DFT results

ScTeBr in C2/m, No. 12
functional: r2SCAN
remark: doubtful: it includes the strain energy of another functional's geometry
formation energy: -1.6 eV per atom

CaGa2Sb2O7 in R32, No. 155
functional: evGW0@r2SCAN
calculated band gap: 5.3 eV

LuInB2O6 in R-3, No. 148
functional: HSE06
electron effective mass: 0.55 electron masses

LiHg2TlSe2S2 in C2
functional: r2SCAN
hole mass (harmonic mean over directions): 0.218 m_e
highest zone-centre vibration of the computed cell: 372.9 cm⁻¹
energy of mixing from LiHg2TlS4 and LiHg2TlSe4 in the I-42m structure: 1.578 meV/atom

Ti4Ta4CrMo in P-1, No. 2, (001) in-plane biaxial strain of -2.4%
functional: r2SCAN
lowest optical phonon at the zone centre (negative if imaginary): 83.94 cm⁻¹

t-zirconium(IV) oxide, under an applied pressure of 20 GPa
functional: PET-OMAD-S (machine-learned potential)
shear modulus (Hill average): 123.1 GPa
Young's modulus (Hill average): 323.2 GPa
elastic constant C11: 484.9 GPa
elastic constant C12: 297.6 GPa
elastic constant C13: 139.8 GPa
elastic constant C33: 486.2 GPa
measured: ZrO2 (monoclinic, P21/c) at ambient pressure: shear modulus = 96.3 GPa (polycrystal, 298 K); ZrO2 (tetragonal (Y-TZP), P42/nmc) at ambient pressure: Young's modulus = 200 GPa (ceramic, yttria-stabilised)

Zr2MoIn in P4/mmm
functional: PBEsol
bulk modulus: 127 GPa

YGaO2S in P4mm
functional: r2SCAN
volume: 15 Å³ per atom